With HSE06+D3, we obtain for monoclinic Ge3Se2S in C2/m, No. 12 a formation energy from the elements of -0.20 eV atom⁻¹. Calculations on CoAsS in Pca21 with DFT-r2SCAN yield a formation energy from the elements of -0.48 eV atom⁻¹.